compound	case	theory	remark	ΔBE(Al 2p3/2) vs. the substrate peak [eV]
clean α-Al2O3(0001) surface	surface Al atom (bonded to 3 O, and to Cl of the adsorbate; 0.4 Å above the adsorbate-free surface's top heavy atom; one of 2 alike) beside intact adsorbed AlMeCl2, adsorbate coverage of 0.73 per nm²	HSE06 ΔSCF on r2SCAN+rVV10 geometries	its lab check passed, but had no case like this	0.45